PtAg in P-6m2 / LDA / density of electronic states g(E) within roughly 0.2 eV on either side of the Fermi level 0.393 states/eV per atom / average Fermi velocity 8.773 10⁵ m/s
MnPt5Fe2 in I4/mmm / r2SCAN (remark: not the ground state) / density of electronic states g(E) within roughly 0.2 eV on either side of the Fermi level 0.571 states/eV per atom / degree of spin polarisation around EF -28.38 % / largest local magnetic moment (spin contribution) 4.077 μ_B
VFeSb in P6_3/mmc, -3% [1-100] uniaxial strain / MS-PBEl / density of electronic states g(E) within roughly 0.2 eV on either side of the Fermi level 0.634 states/eV per atom
Hf2ZnCd in P4/mmm, using the Hf2ZnIn cell parameters / PBEsol / density of electronic states g(E) within roughly 0.2 eV on either side of the Fermi level 0.930 states/eV per atom / average Fermi velocity 3.898 10⁵ m/s / isotropically averaged Drude plasma energy 5.321 eV / ħω_p,ab 5.916 eV / Drude ħω_p (c-axis component) 3.867 eV / directionally averaged resistivity–mean free path product 8.918 10⁻¹⁶ Ω m²